DFT results

Calculations on Pt replacing Al (Pt_Al) in wurtzite AlN (charge +2, spin 1/2, about Cs symmetry, nucleus: N with 3 Al at 1.90 to 1.95 Å and 1 Pt at 1.97 Å, 1.97 Å from the atom with the most spin, mean of 2 alike) with HSE yield a nitrogen-14 hyperfine interaction tensor eigenvalue closest to zero of -0.83 MHz, a ¹⁴N principal hyperfine coupling constant (middle by magnitude) of 1.20 MHz, a ¹⁴N HFC tensor principal value of greatest magnitude of 33.0 MHz and a core-polarization contribution to the ¹⁴N isotropic hyperfine coupling constant of -9.95 MHz.